Q: What does hybrid DFT (HSE06) give for a Cd_Au center in Ti₃Co₂Au₃ (P-62m, No. 189) (1 of 9 replaced)?
A: The ΔE_sub is 0.56 eV.

Q: What does r2SCAN+SOC give for a Ga_Al center in PdAl (P2₁3, No. 198) (1 of 16 replaced)?
A: The ΔE_sub is 0.56 eV.